Calculated properties

* thallium lead yttrium bromide (TlPb2YBr8) (P2/m, #10): r2SCAN shifted to the HSE06 gap with spin–orbit coupling index of refraction at 589 nm for light polarized 16° from the c-axis 2.19, RI at 589 nm (vibration direction 16° from a) 2.21, b-axis refractive index at 589 nm 2.24
* LiSr2YTe4 (P2/m): r2SCAN+rVV10 shifted to the HSE06 gap index of refraction at 589 nm for light polarized 45° from the c-axis 2.76, b-axis refractive index at 589 nm 2.82, RI at 589 nm (vibration direction 26° from a) 2.89
* Na2Li2SeS (P4mm, #99): r2SCAN shifted to the HSE06 gap RI at 589 nm (polarization ⊥ c) 2.06, refractive index at 589 nm for light polarized along c 2.08
* lead cadmium sulfide (PbCdS2) (R-3m, #166): r2SCAN shifted to the HSE06 gap RI at 589 nm (polarization ⊥ c) 3.64, refractive index at 589 nm for light polarized along c 3.85